Calculated properties

Q: What does r2SCAN+rVV10 give for NiPtS2 (Pm)?
A: The computed band gap is 0.24 eV.

Q: What does r2SCAN give for Cr3BeP2 (Pmc21)?
A: The shear modulus is 90 GPa and the Young's modulus is 214 GPa.

Q: What does diffusion Monte Carlo on cohesion (with LDA's fixed nodes) give for MgB$_{2}$O$_{4}$ (No. 15)?
A: The cohesive energy by diffusion Monte Carlo is 6.34 eV per atom.

Q: What does r2SCAN+rVV10 give for Cr2IrSe5 (P-1)?
A: The volume is 20.0 Å³/atom.